Simulation summary

## LaNb7O19 (space group P321)
r2SCAN results
E_f(V_O) at the surface: 4.14 eV